First-principles data

Crystal & Space group & Case & Theory & Remark & E$_{form}$ [eV] \\
\hline
WPd$_{12}$Sn$_{3}$ & P4/mmm, no. 123 & neutral W-on-Sn antisite (W$_{Sn}$) (site 2 of 2), 32-atom cell, from the pure elements & DFT-HSE06 & doubtful: it includes the strain energy of another functional's geometry & 3.77 \\